amorphous indium-zinc oxide (1:5 In:Zn), O atom (bonded to 4 Zn at 1.94 to 2.14 Å), defect-free, quenched sample 4 by HSE06 on r²SCAN geometries (remark: such values missed their lab check; a learned potential made the glass) → ¹⁷O NMR quadrupolar coupling parameter C_Q 1.40 MHz